First-principles data

hybrid DFT (HSE06) run on theta-TaN finished: computed band-gap energy = 0.00 eV; vs lab value: TaN (ε, hexagonal B35): band gap = 0 eV (a metal, no gap)
DFT (PBEsol) run on tetragonal Mn2CoRhZn4 in P4/mmm, 1 + 1 superlattice finished: shear modulus (VRH average) = 56.34 GPa, E_Hill = 149.9 GPa, c11 = 184.9 GPa, c12 = 141.8 GPa, c13 = 126.9 GPa, c33 = 171.1 GPa
r2SCAN+D3(BJ) run on monoclinic Nb4Se3S3 in Pm, 1 + 1 superlattice (remark: doubtful: it includes the strain energy of another functional's geometry) finished: ΔHf = -1.17 eV per atom
WC run on trigonal KNaCd2Sb2 in P-3m1 finished: density of states within about 0.4 eV of the Fermi energy = 0.144 states/eV per atom